First-principles data

Crystal; Space group; System; Theory; Remark; Result; experiment
rutile-type palladium(II) fluoride (0 0 1) surface; P4_2/mnm, no. 136; 6.9 Å film; DFT (PBE); -; density of states within about 0.2 eV of the Fermi level 0.931 states/eV per atom; -
TiSnS4 (1 1 0) surface; Imma, no. 74; 7.6 Å film; DFT (PBE); -; electron affinity 5.57 eV; -
antimony selenoiodide (SbSeI); Pnma, no. 62; As_Se defect, 1 in 8; optB88-vdW; doubtful: it includes the strain energy of another functional's geometry; substitution energy 1.42 eV; -
ordered GaSe0.5S0.5 (1 1 0) surface; Pmn2_1, no. 31; 10.4 Å film; DFT (r2SCAN); -; "mean distance to the nearest neighbour 2.330 Å; distance between the film's outermost nuclei 9.897 Å; shortest distance between two atoms 2.202 Å"; -
CaHg; Cmmm; under +1% of biaxial strain in the (110) plane; DFT (PBEsol); -; density of states within about 0.4 eV of the Fermi level 0.606 states/eV per atom; -
Ge11Si; P3m1, no. 156; Cu_i^{0} defect, 36-atom cell; optB88-vdW; doubtful; "net spin moment of the cell 0.325 μB; largest spin moment on one atom 0.046 μB"; -
CoGa; -; (110) slab, about 12 Å thick, with Ti for the outermost Ga; DFT (PBEsol); -; density of states within about 0.2 eV of the Fermi level 0.829 states/eV per atom; -
ordered Li3Sb0.5As0.5; R-3m, no. 166; Va_Sb^{0} defect, 32-atom cell; DFT (r2SCAN); doubtful; net spin moment of the cell 1 μB; -
CoPd2Ni3 (0 1 0) surface; Amm2, no. 38; 3.7 Å film; DFT (PBE); -; net moment 0.83 μB per atom; -
CSi3; P3m1, no. 156; B_Si defect (site 6 of 6), 1 in 24; GFN1-xTB (tight binding); doubtful: the average over energy may be far from the value at the Fermi level itself, and can even change the other way; density of states within about 0.4 eV of the Fermi level 0.095 states/eV per atom; -
ordered Ga0.75Al0.25As; Amm2, no. 38; P_As defect (next to 4 Ga), 1 in 16; PW91; -; "computed widest gap near the Fermi level 0.587 eV; computed gap between filled and empty levels 0.587 eV"; Ga0.75Al0.25As (alloy, F-43m): band gap 1.81 eV (film, 300 K, direct, reflectivity)
boron nitride (BN); P-6m2, no. 187; isolated sheet, 2 layers; DFT (PBE); doubtful; mean electron mass 0.86 electron masses; -